Calculated properties

Q: What does transition-state theory on ωB97M(2)//PBE0-D3(BJ) with Lindemann falloff give for the gas-phase reaction Al(iPr-amd)I2 → Al(CH3)I2 + CH3CH(CH3)NC(CH3)NCHCH3 (iPr-amd: N,N'-diisopropylacetamidinate) (remark: the same calculation in ωB97M-V missed its lab check on main-group rates; the saddle lies below the separated products; a bond opens before this saddle, over an unknown barrier)?
A: The log10(k_max / s⁻¹) at 300 °C in 100 Pa N2, with k_max an upper bound on the rate constant is -12.2.

Q: What does rev-vdW-DF2//r2SCAN+rVV10 give for the reaction O-H* + Ru(cymene)(chd) → O-Ru(cymene)(chd·H)* (Ru(cymene)(chd) = (1,3-cyclohexadiene)(p-cymene)ruthenium) at a full inhibitor layer of bis(dimethylamino)dimethylsilane (bound by SiMe2(NMe2)2 + H* → SiC4H12N* + C2H7N; 2.1 per nm²), less one molecule per cell, on a-SiO2 with a surface OH coverage of 4.1 per nm² (lateral cell area: 1.45 nm²) (remark: not checked against measurements; one patch of a glass that a learned potential made; the reference layer relaxed to a lower form; the slab has a lower form)?
A: The E_TS − E(separated reactants) is -0.01 eV, the energy barrier with respect to the adsorbed state is 0.85 eV, the shift of the transition-state energy by the inhibitor, inhibited less uninhibited surface, each at its best site is 0.47 eV and the reaction energy from the separated reactants to the adsorbed products is -0.09 eV.

Task: estimate the r²SCAN result for the coincidence interface of B20 CoSi(001) with Ti(0001) (coincidence lattice with 6:15 surface cells, θ = 0°, ε(Ti) = 3.4%, -0.5%) (remark: not checked against measurements; an idealized interface; the partner is strained, as a thick film wouldn't be; the partner has distorted; the interface was relaxed in a higher electronic state; its electronic or magnetic state is unsure).
Answer: work of separation for cleavage within the CoSi, with its interfacial layer left attached 3.43 J m-2

Q: What does RPBE//r2SCAN+rVV10 give for the etch step (*Ge)SiCl3 → *GeCl + SiCl2(g) (SiCl2 leaving; once the site has reacted with 2 Cl2) on Si0.5Ge0.5(100)-(2×1):Cl (one Cl per dimer atom) (at the Si that starts bonded to Cl at 2.07, Cl at 2.07, Cl at 2.08, Cl at 2.69 and Ge at 2.55 Å, whose 2.07 Å bond breaks, whose 2.55 Å bond breaks, 1.22 nm² cell) (remark: r2SCAN+rVV10 missed its lab check on desorption; includes the strain of a crowded layer; may include the relief of strain in an etched pit; one random arrangement of the alloy; other bonds change too)?
A: The ΔE_r (final state: separated products) is -0.33 eV and the E_des of the gaseous product is -0.56 eV.

Q: What does r2SCAN-D4//ωB97X-D3(BJ) give for gaseous SiH2Br2 (name: dibromosilane) (remark: this method's mean absolute error is over its lab check's limit; an electronic state is unsure)?
A: The IP_vert is 10.31 eV.

Task: estimate the GGA-PBEsol result for the Σ61 (954)[-111] symmetric tilt grain boundary in bcc W (remark: the same calculation in r2SCAN missed its lab check).
Answer: grain-boundary energy, γ_GB 1.840 J m-2

Q: What does GGA-PBEsol give for SrTiO3 with the perovskite structure (coherent epitaxial (001) film on LaNiO3 substrate, space group I4cm, axes a_pc ≤ b_pc) (remark: not checked against measurements)?
A: The lattice parameter along the a axis is 3.796 Å, the length of lattice vector b is 3.796 Å, the cell length c is 4.006 Å, the unit-cell volume per formula unit (V/Z) is 57.71 Å³ and the mean interoctahedral B–X–B bond angle is 168.0 °.

Task: estimate the r²SCAN result for the fcc aluminum (332) grain boundary (Σ11, symmetric tilt about [1-10]).
Answer: min. Al-Al interatomic distance, d_min 2.66 Å

Task: estimate the r2SCAN+rVV10 result for wurtzite AlN co-doped with Mg (4.17% of cation sites) and Hf (4.17% of cation sites) (zero external stress, single Al44Mg2Hf2N48 SQS cell, concerted ferroelectric switching via layered hexagonal geometry).
Answer: mean distance moved by the anions relative to the cations 1.163 Å and effective charge of an anion over its travel -2.98 e

Q: What does r2SCAN+rVV10 give for the reaction Al(hfac)* + 2 F* → Al vacancy + AlF2(hfac)(g) at a top Al atom (originally bonded to 3 F and 3 O) on surface-fluorinated α-Al2O3(0001), 10.2 F nm⁻² (on a reconstructed surface, cell area 1.37 nm²) (remark: not checked against measurements; the starting site has a lower form; the surface has many rebuilt forms, and lower ones may exist)?
A: The E_des of the etch product is 4.92 eV.

Q: What does rev-vdW-DF2 give for SiICH2CHCH2(ads) → CH2CHCH2(ads) + SiI(ads) on δ-Ni2Si(100) with Ni termination, axes b < a < c (remark: not checked against measurements; a bond is so stretched that an adsorbate may be little more than its pieces)?
A: The surface reaction energy ΔE, each adsorbate in its own cell is 0.10 eV.

Q: What does r2SCAN+rVV10 give for a surface Ir atom (bonded to 9 Ir, and to C of the adsorbate; 1.2 Å below the adsorbate-free surface's top heavy atom) beside intact adsorbed aniline on Ir(111)-(2×2) with 0.25 ML of O in fcc sites (adsorbate coverage of 0.98 per nm²) (remark: a bond of the surface opens)?
A: The lower end of the Ir–Ir bond-length range is 2.68 Å, the upper end of the Ir–Ir bond-length range is 2.78 Å and the Ir–C bond length to the adsorbate is 2.13 Å.